Computed values

According to hybrid DFT (HSE06), the (Zr_Hf + Ti_Hf) complex in baddeleyite-type HfO2 (charge -2, spin 1, about C1 symmetry, nucleus: O with 3 Hf at 2.10 to 2.19 Å and 1 Ti at 2.25 Å, 2.25 Å from the atom with the most spin) has a smallest-magnitude principal value of the ¹⁷O hyperfine tensor of 0.18 MHz, a ¹⁷O A-tensor eigenvalue of intermediate magnitude of 2.28 MHz, a principal component of A(¹⁷O) with the largest absolute value of 3.38 MHz and a core contribution to the ¹⁷O Fermi contact term of 0.45 MHz.
At the hybrid DFT (HSE06) level, the point defect Vac_O in monoclinic InGaZnO4 [P2/m] (Ga and Zn ordered in rows, charge +1, spin 1/2, on the O site with 3 In and 1 Zn at a mean 2.12 Å, about Cs symmetry, nucleus: O with 1 Zn at 2.03 Å and 3 In at 2.13 to 2.19 Å, 3.94 Å from the atom with the most spin) (remark: this charge is never the stable one) shows a smallest-magnitude principal value of the ¹⁷O hyperfine tensor of -59.9 MHz, a ¹⁷O A-tensor eigenvalue of intermediate magnitude of -61.2 MHz, a principal component of A(¹⁷O) with the largest absolute value of -90.8 MHz and a core contribution to the ¹⁷O Fermi contact term of 6.80 MHz.
According to hybrid DFT (HSE06), the (Cu_i + Mg_Al) complex in alpha-Al2O3 [R-3c] (charge -1, spin 1/2, about C3 symmetry, nucleus: O with 3 Al at 1.79 to 1.85 Å and 1 Mg at 2.20 Å, 1.79 Å from the atom with the most spin, mean of 3 alike) (remark: this charge is never the stable one) has a smallest-magnitude principal value of the ¹⁷O hyperfine tensor of -28.2 MHz, a ¹⁷O A-tensor eigenvalue of intermediate magnitude of -28.3 MHz, a principal component of A(¹⁷O) with the largest absolute value of -36.3 MHz and a core contribution to the ¹⁷O Fermi contact term of 1.34 MHz.
According to hybrid DFT (HSE06), Mg on Ti's site next to interstitial H in rutile TiO2 [P42/mnm] (charge 0, spin 1/2, about C1 symmetry, nucleus: O with 3 Ti at 1.95 to 1.97 Å, 2.73 Å from the atom with the most spin) (remark: this charge is never the stable one) has a smallest-magnitude principal value of the ¹⁷O hyperfine tensor of -2.00 MHz, a ¹⁷O A-tensor eigenvalue of intermediate magnitude of -2.24 MHz, a principal component of A(¹⁷O) with the largest absolute value of -17.4 MHz and a core contribution to the ¹⁷O Fermi contact term of 4.15 MHz.